DFT results

LDA run on ScFe (space group Pm3̄m, no. 221) finished: density of states within about 0.2 eV of the Fermi level = 1.552 states/eV per atom, mean Fermi velocity = 2.883 10⁵ m/s, spin polarisation near the Fermi level = -55.36 %, largest spin moment on one atom = 0.610 μB
LDA run on ordered Si₂.₅Ge₁.₅C (space group R3m, no. 160), at 6 GPa finished: density of states within about 0.2 eV of the Fermi level = 0.170 states/eV per atom
r²SCAN+D3(BJ)-ATM run on KPdO₆Br (space group P312, no. 149) finished: energy of formation = -0.36 eV/atom
PET-OMat-S (machine-learned potential) run on BeZn3S4 (space group I-42m) finished: shear modulus (Hill average) = 40.12 GPa, Young's modulus (Hill average) = 102.1 GPa, energy relative to the P-43m structure = -8.37 meV/atom, Poisson's ratio (Hill average) = 0.272, longitudinal speed of sound in a polycrystal = 5.870 km/s, transverse speed of sound in a polycrystal = 3.284 km/s
r2SCAN run on B7N4P3 (space group I-4m2) finished: lowest optical phonon at the zone centre (negative if imaginary) = 193.0 cm⁻¹, mean lattice thermal conductivity at 300 K = 102.0 W/(m K), lattice thermal conductivity across the c axis at 300 K = 123.5 W/(m K), mean lattice thermal conductivity at 300 K with a single isotope of each element = 110.8 W/(m K)
LDA run on Zr₃Hf₃Ge₂Si (space group P6̄2m, no. 189) finished: density of states within about 0.4 eV of the Fermi level = 0.671 states/eV per atom
MS0 run on CdZn₅S₄Se₂ (space group P3m1, no. 156) (remark: doubtful: the cell isn't fully relaxed) finished: volume = 21.7 Å³/atom
r2SCAN run on Cu₅InSb (space group P4/mmm, no. 123) finished: energy of formation = 0.10 eV/atom
LDA run on AgCu (space group P4/nmm, no. 129), on the lattice of RhCu finished: density of states within about 0.2 eV of the Fermi level = 0.250 states/eV per atom
r2SCAN run on SrGa₃Al (space group I4mm, no. 107) finished: volume = 21.3 Å³/atom
r2SCAN run on CaMg₃Ta₂N₆ (space group P1, no. 1) finished: static permittivity = 9.7
B3PW91 run on KNaTeBr₆ (space group P312, no. 149), +1% uniaxial strain along [11-20] finished: calculated band gap = 3.70 eV
MS2 run on AgIn₅S₄Se₄ (space group P4̄2m, no. 111) (remark: doubtful: it includes the strain energy of another functional's geometry) finished: energy of formation = -0.53 eV/atom
r2SCAN run on ordered Hf₀.₅Zr₀.₅Mo₂ (space group F4̄3m, no. 216) finished: phonon-limited resistivity at 300 K = 12.7 μΩ cm
optB88-vdW run on Ti₅Te (space group Cmmm, no. 65), at 8 GPa finished: volume = 16.5 Å³/atom
GFN1-xTB (tight binding) run on Al₂B₆N₅P₃ (space group P3m1, no. 156), -4.5% biaxial strain in the (0001) plane finished: volume = 9.2 Å³/atom